Computed values

formula & space group & system & observed & functional & remark & result \\
\hline
yttrium orthoaluminate & R32, No. 155 & neutral Va$_{\mathrm{Al}}$, 40-atom host supercell, chemical potentials taken from the elemental phases & - & r2SCAN & - & formation energy 9.9 eV \\
tungsten(1 1 1) & Im$\bar{3}$m, No. 229 & film thickness 5.5 Å & work function 4.35 eV (single crystal, (111) face) & PBEsol & - & work function φ 4.3 eV \\
AlIn$_2$Sb$_3$ & P3m1, No. 156 & neutral F$_{\mathrm{i}}$, 24-atom host supercell, chemical potentials taken from the elemental phases & - & PBEsol & - & formation energy -3.2 eV \\
Fe$_2$BaP$_2$(1 0 1) & I4/mmm, No. 139 & film thickness 10.8 Å & - & PBEsol & doubtful & surface energy 1.7 J/m2 \\
Bi$_4$Pt$_4$Sc$_3$Y & P$\bar{4}$3m, No. 215 & - & - & PBEsol & - & volume per atom 23 Å3/atom \\
Al$_2$GaB$_3$N$_6$ & Cm, No. 8 & neutral Va$_{\mathrm{N}}$ (next to 2 Al and 2 B), 36-atom host supercell, chemical potentials taken from the elemental phases & - & PBEsol & - & formation energy 4.1 eV \\
rutile germanium dioxide & P4$_2$/mnm, No. 136 & Ag$_{\mathrm{Ge}}$, 1 out of 8 & - & PBE & doubtful & net spin magnetic moment per cell 0.499 μ_B; largest single-site spin moment (m$_{max}$) 0.171 μ_B \\
AgAu(10$\bar{1}$0) & R$\bar{3}$m, No. 166 & film thickness 5.1 Å & - & PBE & - & mean nearest-neighbor separation 2.813 Å; slab thickness d between the centres of the outermost atoms 4.639 Å; smallest interatomic separation 2.793 Å \\
CaAg & Cmcm & (100) surface, 8.1 Å film & - & PBEsol & - & calculated E$_{gap}$ 0.0 eV \\
AlGa$_2$SbAs$_2$ & P3m1, No. 156 & - & - & PBEsol & - & unit-cell edge length a 4.125 Å; c-axis lattice parameter 10.12 Å; mass per unit volume 4.876 g/cm3; mean nearest-neighbor separation 2.487 Å; smallest interatomic separation 2.456 Å \\
boron phosphide & R3m, No. 160 & C$_{\mathrm{P}}$, 1 out of 25 & - & rVV10 & doubtful & substitutional energy 0.9 eV \\
Ti3CrN4 & Pm-3m & - & - & optB86b-vdW & - & density of states within about 0.4 eV of the Fermi energy 0.404 states/eV per atom; spin polarisation near the Fermi level -2.55 %; largest single-site spin moment (m$_{max}$) 2.145 μ_B \\